DFT results

formula & case & theory & remark & result \\
\hline
fragmentation of adsorbed SiBrN(CH3)2 into N(CH3)2 and SiBr adspecies on Si-terminated TiSi2(111), Strukturbericht C54 & - & optB88-vdW//rev-vdW-DF2 & the same calculation in rev-vdW-DF2 missed its lab check & energy barrier for the surface reaction from the adsorbed initial state 0.59 eV \\
H2_ad → 2 H_ad on Mo(321) & - & rev-vdW-DF2 & this method missed its lab check; it probably has a faster way to split & energy barrier for the surface reaction from the adsorbed initial state 0.04 eV; TS energy vs. gas-phase reactant -0.40 eV \\
cleavage of NH2* into NH* and H* on Rh(111) with 6.0 NH per nm² preadsorbed & 1.01 nm² cell & rev-vdW-DF2 & this method missed its lab check on clean surfaces' barriers & energy barrier for the surface reaction from the adsorbed initial state 1.32 eV; reverse barrier height, E_b,rev, from products at infinite separation on the surface 1.27 eV; transition-state energy relative to that on the clean surface, both referenced to the gas phase 0.87 eV \\
the reaction CH3NH2* → CH3* + NH2* on W(110) & - & r²SCAN+rVV10//rev-vdW-DF2 & the same calculation in rev-vdW-DF2 missed its lab check; only an estimate, as no saddle converged & energy barrier for the surface reaction from the adsorbed initial state 1.12 eV; TS energy vs. gas-phase reactant -0.42 eV \\
SiN* → N* + Si* on Al/Co-terminated CoAl(110) & - & rev-vdW-DF2 & this method missed its lab check & energy barrier for the surface reaction from the adsorbed initial state 0.75 eV \\
MoO2(ads) → MoO(ads) + O(ads) on Si-terminated tetragonal MoSi2(112) & - & optB88-vdW//rev-vdW-DF2 & the same calculation in rev-vdW-DF2 missed its lab check; a much lower path may exist & energy barrier for the surface reaction from the adsorbed initial state 1.17 eV \\
reaction Ru(chd)* → Ru* + chd* on Ru(0001) & chd: 1,3-cyclohexadiene & RPBE//rev-vdW-DF2 & - & energy barrier for the surface reaction from the adsorbed initial state 1.25 eV \\
opening of the adsorbed cyclo[CCCHCHCH] ring into CCHCHCHC* on Si-terminated NiSi2(111) & - & rev-vdW-DF2 & this method missed its lab check & energy barrier for the surface reaction from the adsorbed initial state 2.63 eV \\